Computed values

## LaNbO3(TeO3) [P-1], positive charge carriers (holes)
r2SCAN with spin–orbit coupling results
remark: The holes are so heavy that they may hop rather than move in bands, which the calculation assumes
largest ratio of power factor to scattering time at 300 K: 6.6 ×10¹⁰ W/(m K² s)
largest ratio of power factor to scattering time at 600 K: 5.5 ×10¹⁰ W/(m K² s)
largest ratio of power factor to scattering time at 900 K: 5.7 ×10¹⁰ W/(m K² s)

## intermetallic CrFe2Rh9 [P4/mmm]
r2SCAN with spin–orbit coupling results
MAE per unit volume: 0.13 MJ/m³
magnetic anisotropy energy (MAE): 0.043 meV per magnetic atom
μ₀H_a: 0.65 T
κ (magnetic hardness): 0.81
theoretical (BH)_max: 48 kJ/m³

## glassy Se0.54Sb0.27S0.1In0.09
r2SCAN with HSE06's shift results
calculated Tauc optical gap: 1.626 eV
refractive index n at λ = 1550 nm: 2.953

## CuPdIrS4 (copper palladium iridium sulfide) [Imma]
r2SCAN results
modulus of the iridium nuclear quadrupole coupling e²Qq/h: 220 MHz
highest Ir NQR frequency: 110 MHz

## CaIrSiO6 [P-31c], 193Ir Mössbauer spectrum
r2SCAN results
Ir quadrupole splitting: 1.36 mm/s
main component V_zz of the EFG tensor at Ir: 8.80 ×10²¹ V/m²
asymmetry parameter of the electric field gradient at Ir: 0.10

## SrMg3Si2 (strontium magnesium silicide) [C2/m]
HSE06 with spin–orbit coupling results
intrinsic Seebeck coefficient at 300 K with DOS scattering: -5 uV/K
intrinsic Seebeck coefficient at 900 K with DOS scattering: 9 uV/K

## Tl3Bi2CrTe6 (thallium bismuth chromium telluride) [C2/m]
r2SCAN+rVV10 results
DOS at E_F with SOC: 0.06 per eV per atom

## VNi12Si3 [P4/mmm]
r2SCAN with spin–orbit coupling results
MAE per unit volume: 0.0004 MJ/m³
magnetic anisotropy energy (MAE): 0.0004 meV per magnetic atom